First-principles data

Calculations on Mg2TiSiO6 (space group R3) (at 6 GPa) with r2SCAN0 yield a computed smallest direct gap of 6.320 eV.
With PBEsol, we obtain for HgBiAlTe₄ (space group I4̄, No. 82) a computed smallest direct gap of 0.951 eV.